crystal; symmetry; case; method; result
ErPdAl; Pnma; -; r²SCAN; phonon energy at 50% accumulation of the 77 K electrical resistivity 10 meV
hexagonal holmium trihydroxide; -; CB electrons; r²SCAN + spin-orbit coupling; "Seebeck coefficient S at T = 600 K and doping concentration 1e+18 cm⁻³ -512 uV/K; Seebeck coefficient S at T = 600 K and doping concentration 1e+19 cm⁻³ -316 uV/K; Seebeck coefficient S at T = 600 K and doping concentration 1e+20 cm⁻³ -139 uV/K; Seebeck coefficient S at T = 600 K and doping concentration 1e+21 cm⁻³ -37 uV/K"